With PBEsol on r2SCAN geometries, we obtain for Sn dissolved in AlRh in No. 221 (rich limits from the elemental reference phases or the onset of spontaneous vacancy formation, neglecting secondary compound phases) (remark: the same calculation in r2SCAN missed its lab check; may not be converged with the cell's size; this route is in doubt) an equilibrium activation energy of diffusion by Rh vacancies, from its most stable site (Rh-rich) of 9.75 eV and an equilibrium activation energy of diffusion by Rh vacancies, from its most stable site (Al-rich) of 3.94 eV.